First-principles data

Formula & Symmetry & Case & Theory & Remark & Result \\
\hline
niobium boride (NbB$_{2}$) & No. 191 & interstitial fluorine diffusion, (001) in-plane diffusion, highest-lying saddle configuration, fluorine neighboured by 2 B & DFT-r2SCAN & the real crystal is probably full of vacancies, unlike this ideal one & lower local-mode energy ħω_⊥ of fluorine transverse to the path (frozen host) 69 meV; upper local-mode energy ħω_⊥ of fluorine transverse to the path (frozen host) 70 meV \\
titanium aluminum carbide (Ti$_{2}$AlC) & No. 194 & interstitial fluorine diffusion, at the highest saddle for 3D diffusion, F coordinated by 6 Ti, host C displaced off lattice sites & DFT-r2SCAN & - & lowest of the three local vibrational mode energies of F (host atoms fixed) 32 meV; F LVM energy (middle of 3 modes, fixed host) 41 meV; energy of the highest of the three local vibrational modes of F in a frozen host lattice 45 meV \\